Calculated properties

PdGe2 (space group Cmce), under uniaxial strain of +3% in the [001] direction
functional: PBEsol
cell volume per atom: 17.3 A^3/atom